Formula; Space group; Case; Method; Remark; Result
La5NS4; No. 166; (11-20) facet, 7.9 Å film; HISS; doubtful: it includes the strain energy of another functional's geometry; surface formation energy 1.07 J/m²
Bi2Sb4Se4Te5; P1; neutral Se-on-Sb antisite (site 2 of 4), 30-atom cell; HSE06+D3(BJ); doubtful; "net μ_spin per cell 0.250 μ_B; maximum site-projected spin moment 0.043 μ_B"